First-principles data

| crystal | case | functional | remark | result |
|---|---|---|---|---|
| amorphous HfO2 surface with 6.7 F atoms per nm² | reaction [C6H7N]* + HfCl4 → [C6H7N]·HfCl4 at a full inhibitor layer of aniline (bound by aniline → aniline*; 3.3 per nm²), less one molecule per cell,, slab cell with a surface area of 1.19 nm² | ωB97M-V//r2SCAN+rVV10 | not checked against measurements; one patch of a glass that a learned potential made; the slab has a lower form | transition-state energy referenced to the reactants at infinite separation -0.20 eV; ΔE‡ (from the adsorbed state) 1.34 eV; ΔE_rxn (separated reactants → adsorbed products) -0.68 eV; overall reaction energy, separated reactants to separated products 0.69 eV |
| OH-terminated amorphous SiO2 (4.1 OH nm⁻²) | reaction O-H* + Cu(hfac)2 → O-Cu(hfac)* + Hhfac (Cu(hfac)2 = bis(hexafluoroacetylacetonato)copper) at a full inhibitor layer of (dimethylamino)trimethylsilane (bound by SiMe3(NMe2) + H* → SiC3H9* + C2H7N; 2.8 per nm²), lateral cell area 1.45 nm², under 10 Pa of gas | transition-state theory on optB88-vdW//r2SCAN+rVV10 | not checked against measurements; crowded by its periodic images; one patch of a glass that a learned potential made; the slab has a lower form; with estimated vibrations | log10 of net reaction events per site per second at 150 °C, disregarding competing reactions -14.6; log10 of net reaction events per site per second at 250 °C, disregarding competing reactions -12.4; log10 of net reaction events per site per second at 350 °C, disregarding competing reactions -10.9 |
| bare W(110) | bis(acetylacetonato)dioxomolybdenum adsorbed on a full inhibitor layer of acetic acid (bound by AcOH → C2H3O2* + ½ H2; 7.4 per nm²), 1.48 nm² cell | transition-state theory on r2SCAN+rVV10 | not checked against measurements; with estimated vibrations | Arrhenius desorption activation energy of the intact molecule at 250 °C 0.70 eV; log10(A_des / s⁻¹) for molecular desorption at 250 °C 18.6; log10 of the first-order rate constant for molecular desorption in s⁻¹ at 150 °C 10.1; log10 of the first-order rate constant for molecular desorption in s⁻¹ at 250 °C 11.8; log10 of the first-order rate constant for molecular desorption in s⁻¹ at 350 °C 12.9 |
| 0.25 ML O(hcp)/Ru(0001) in the (2×2) phase | reaction MoO2Cl2 → MoO2Cl* + Cl* at a full inhibitor layer of butanethiol (bound by BuSH → C4H9S* + ½ H2; 5.7 per nm²), slab cell with a surface area of 1.76 nm² | r2SCAN+rVV10 | not checked against measurements; the inhibitors move aside, over an unknown barrier | ΔE_rxn (separated reactants → adsorbed products) 0.40 eV |